DFT results

At the r2SCAN level, Al_{In}^{×} in ordered Sc0.4In0.4Al0.2N (space group C2/m, no. 12) (30-atom supercell, referenced to the pure elements) shows a formation energy E_f of -2.48 eV. At the r2SCAN+rVV10 level, v_{S}^{×} (site 2 of 3) in ordered MoS1.5Se0.5 (space group Pmn21, no. 31) (24-atom supercell, referenced to the pure elements) (remark: doubtful: it includes the strain energy of another functional's geometry) shows a formation energy E_f of 3.32 eV. At the r2SCAN level, a neutral C-on-Mo antisite (site 1 of 2) in MoSi2C3 (space group P3m1) (48-atom cell, from the pure elements) shows a formation energy E_f of 2.39 eV. According to r2SCAN, C_{N}^{×} (site 2 of 2) in Ti5CN4 (space group C2/m, no. 12) (30-atom supercell, referenced to the pure elements) has a formation energy E_f of 1.67 eV. At the MACE-MPA-0 (machine-learned potential) level, Cu_{i}^{×} in GaGeTe (space group R-3m, no. 166) (24-atom supercell, referenced to the pure elements) (remark: doubtful: it includes the strain energy of another functional's geometry) shows a formation energy E_f of 0.85 eV. According to r2SCAN+rVV10, v_{Si}^{×} in YScSi2O7 (space group C2, no. 5) (33-atom supercell, referenced to the pure elements) (remark: doubtful: it includes the strain energy of another functional's geometry) has a formation energy E_f of 16.01 eV. At the SevenNet-0 (machine-learned potential) level, v_{Ni}^{×} in epsilon-FeSi-type NiSi (Ni-rich environment, 32 atoms per supercell) shows a formation energy E_f of 0.78 eV. At the MACE-MPA-0 (machine-learned potential) level, v_{Si}^{×} in FeB-type ZrSi (Si-rich environment, 32 atoms per supercell) shows a formation energy E_f of 2.45 eV. At the PBE level, v_{Cu}^{×} in Cu2ZnSnSe4 (space group I-42m, no. 121) (32-atom supercell, referenced to the pure elements) shows a formation energy E_f of 0.47 eV. At the PBEsol level, v_{Li}^{×} in β-LiAlH4 (60-atom supercell, referenced to the pure elements) shows a formation energy E_f of 3.56 eV. At the r2SCAN level, a neutral Se-on-Te antisite (next to 3 Cd and 1 Zn) in Cd5ZnSe3Te3 (space group Cm) (36-atom cell, from the pure elements) shows a formation energy E_f of -0.45 eV. At the PBEsol level, v_{Sb}^{×} in GdSb (space group Fm-3m, no. 225) (Sb-rich environment, 32 atoms per supercell) shows a formation energy E_f of 3.10 eV.